According to r2SCAN, tetragonal SrC2 [I4/mmm] has a density of 3.24 g/cm^3, an E_hull (compound itself excluded from the hull) of 11 meV/atom and an atomization energy per atom of 5.81 eV atom⁻¹. When it is measured, the density is 3.2 g/cm³ (tetragonal). According to r2SCAN, BeO [Pm-3n] has a density of 2.48 g/cm^3, an E_hull (compound itself excluded from the hull) of 112 meV/atom and an atomization energy per atom of 6.16 eV atom⁻¹. In experiments on BeO (P63mc), the cohesive energy is 1172 kJ/mol (heats of formation). In experiments on BeO (wurtzite, P63mc), the density is 3.01 g/cm³ (X-ray density). At the r2SCAN level, SrLa3Ta2V2O12 [No. 1] shows a density of 7.50 g/cm^3, an E_hull (compound itself excluded from the hull) of 34 meV/atom and an atomization energy per atom of 6.89 eV atom⁻¹. According to r2SCAN+rVV10, LiSrSb [No. 62] has a density of 4.41 g/cm^3, an E_hull (compound itself excluded from the hull) of -86 meV/atom and an atomization energy per atom of 3.25 eV atom⁻¹. According to r2SCAN, LiCaLaWO6 [No. 4] has a density of 5.59 g/cm^3, an E_hull (compound itself excluded from the hull) of 37 meV/atom and an atomization energy per atom of 6.24 eV atom⁻¹. At the LAK level, Na3Sr24Ca46P47 [P31m] shows a density of 2.62 g/cm^3 and an E_hull (compound itself excluded from the hull) of 23 meV/atom. According to r2SCAN+rVV10, CaAu2O2 [No. 141] has a density of 9.68 g/cm^3, an E_hull (compound itself excluded from the hull) of 289 meV/atom and an atomization energy per atom of 4.29 eV atom⁻¹. At the r2SCAN level, RbSr6InNb16O32 [No. 6] shows a density of 5.81 g/cm^3, an E_hull (compound itself excluded from the hull) of 31 meV/atom, an atomization energy per atom of 6.48 eV atom⁻¹ and a total density of states (TDOS) at EF of 0.08 per eV per atom. At the r2SCAN level, LaYB2O6 [No. 2] shows a density of 4.88 g/cm^3, an E_hull (compound itself excluded from the hull) of 27 meV/atom and an atomization energy per atom of 7.05 eV atom⁻¹. At the r2SCAN level, Y2VO4(PO4) [No. 119] shows a density of 4.23 g/cm^3, an E_hull (compound itself excluded from the hull) of 6 meV/atom and an atomization energy per atom of 6.54 eV atom⁻¹. At the r2SCAN level, Cu2Nb8O21 [No. 12] shows a density of 5.87 g/cm^3, an E_hull (compound itself excluded from the hull) of 12 meV/atom and an atomization energy per atom of 6.48 eV atom⁻¹. At the r2SCAN level, beta-Nb2C [P-31m] shows a density of 7.80 g/cm^3, an E_hull (compound itself excluded from the hull) of 21 meV/atom, an atomization energy per atom of 7.40 eV atom⁻¹ and a total density of states (TDOS) at EF of 0.37 per eV per atom. When Nb2C (Fe2N type, P63/mmc) is measured, the density is 7800 kg/m³. When Nb2C (hexagonal, P63/mmc) is measured, the cohesive energy is 8.1 eV per atom (atomization energy from thermochemical data at 298 K). At the r2SCAN level, CuSc3O6 [P-1] shows a density of 4.28 g/cm^3, an E_hull (compound itself excluded from the hull) of 82 meV/atom and an atomization energy per atom of 6.27 eV atom⁻¹. At the r2SCAN level, Ti4SnO10 [No. 2] shows a density of 4.83 g/cm^3, an E_hull (compound itself excluded from the hull) of 30 meV/atom and an atomization energy per atom of 6.36 eV atom⁻¹. According to r2SCAN, Fe14AlSi [No. 123] has a density of 7.41 g/cm^3, an E_hull (compound itself excluded from the hull) of 11 meV/atom, an atomization energy per atom of 4.70 eV atom⁻¹ and a total density of states (TDOS) at EF of 0.53 per eV per atom. At the r2SCAN level, NaTa4Bi [P4/nmm] shows a density of 12.12 g/cm^3, an atomization energy per atom of 5.89 eV atom⁻¹ and a total density of states (TDOS) at EF of 0.69 per eV per atom.